Calculated properties

trigonal Zn₂PbSrO₂S₂ (space group P3m1), freestanding sheet, 1L / LDA / cleavage energy E_cl: 1.96 J/m²
Sc2Ag2C (space group R-3m), (11-20) surface, 9.7 Å film / r²SCAN+rVV10 / vacuum work function: 3.07 eV
Hf2Zr2TiN5 (space group I4mm), (110) surface, 9.0 Å film / r2SCAN / E_surf: 1.57 J/m²
triclinic ordered In₀.₁₂₅Ga₀.₈₇₅P₀.₂₅As₀.₇₅ (space group P1), neutral Ga-on-P antisite defect (GaP) (site 2 of 2), 32-atom supercell, referenced to the pure elements / PET-MAD-S 1.6 (machine-learned potential) / defect formation enthalpy ΔH_f: 2.20 eV
cubic SnCu₃ (space group Pm3̄m), (111) surface, 6.6-Å-thick slab / HSE06 / theoretical bandgap energy: 0.00 eV; vs measured: bulk SnCu3 (phase not stated): band gap 0 eV (a metal, no gap)
triclinic In₃AsSb₂ (space group P1), neutral As vacancy (VAs), 36 atoms/cell / r2SCAN (remark: doubtful: a label or description may not fit the structure that was computed) / near-Fermi-level density of states (DOS, window half-width ≈ 0.4 eV): 0.378 states/eV per atom
orthorhombic Ni₈Pd₂Co₄FeMn (space group Fmmm) / r2SCAN / near-Fermi-level density of states (DOS, window half-width ≈ 0.4 eV): 0.821 states/eV per atom / spin polarization near E_F: -64.73 % / largest local magnetic moment (spin contribution): 3.421 μB
monoclinic Pd₃AsSe (space group C2/m), (001) surface, 12.8-Å-thick slab / OFR2 / near-Fermi-level density of states (DOS, window half-width ≈ 0.2 eV): 0.618 states/eV per atom
orthorhombic Mo₆NbTi (space group Amm2), neutral Ti-on-Mo antisite defect (TiMo) (site 4 of 4), 32-atom supercell, referenced to the pure elements / r²SCAN+SOC (remark: doubtful: it includes the strain energy of another functional's geometry) / defect formation enthalpy ΔH_f: 0.02 eV
Zr2FeZn (space group Cmmm) / SevenNet-0 (machine-learned potential) / cell volume per atom: 17.1 Å3/atom
rhombohedral ordered Cd₀.₅Hg₀.₅Se₀.₅Te₀.₅ (space group R3m), (112̄0) surface, 6.7-Å-thick slab / r2SCAN / CBM depth below vacuum: 4.29 eV
Sr2Ni4Mg3Zn3 (space group Cmmm) / r2SCAN / θ_D from the mean sound velocity: 328.6 K
wadsleyite (Mg2SiO4) (space group Imma), Ag substituting for Si, 1 in 8 / r2SCAN / cell spin magnetic moment: 3 μB / largest local magnetic moment (spin contribution): 0.724 μB
orthorhombic TiV₂O₅ (space group Cmcm), (001) surface, 14.6-Å-thick slab / HSE12 (remark: doubtful: it includes the strain energy of another functional's geometry) / E_surf: 1.22 J/m²
trigonal PdPtSrO₆ (space group P312) / SevenNet-0 (machine-learned potential) / G_Hill: 28.35 GPa / VRH Young's modulus: 77.03 GPa / C11: 160.8 GPa / C12: 99.34 GPa / C13: 67.84 GPa / C33: 88.58 GPa
tetragonal Fe₅Cr₂ (space group I4/mmm) / PET-OMat-S (machine-learned potential) (remark: without LO-TO splitting) / highest Γ-point phonon frequency: 299 cm⁻¹
barium copper sulfide fluoride, thin (100)-oriented layer, approximately 8 Å thick, with Br on the outermost F sites / PBEsol / CBM depth below vacuum: 3.20 eV
MoRh4Pt4 (space group I4/mmm), (100) surface, 16.3 Å film / HSE06 / vacuum work function: 5.13 eV
C15 Co₂Ti, Ag dopant on a Co site (AgCo), substituted fraction x = 1/16 / r2SCAN / near-Fermi-level density of states (DOS, window half-width ≈ 0.4 eV): 1.332 states/eV per atom
orthorhombic Al₆Ru (space group Cmcm), In dopant on an Al site (InAl) (site 3 of 3), substituted fraction x = 1/24 / HSE06 / near-Fermi-level density of states (DOS, window half-width ≈ 0.4 eV): 0.224 states/eV per atom
Cu2HgSiS2Se2 (space group Fmm2) / r2SCAN / a: 7.919 Å / cell length b: 7.965 Å / c: 10.57 Å
monoclinic ordered Ga₀.₆Al₀.₄P₀.₂As₀.₈ (space group Cm), (010) surface, 4.0-Å-thick slab / WC / CBM depth below vacuum: 3.55 eV
rhombohedral AlBiO₃, vanadium dopant on an Al site, doped with 7.14% vanadium / PBEsol / cell spin magnetic moment: 2 μB / largest local magnetic moment (spin contribution): 1.492 μB
orthorhombic La₂AsSe (space group Pmmn) / r2SCAN / a: 4.350 Å / cell length b: 6.149 Å / c: 8.716 Å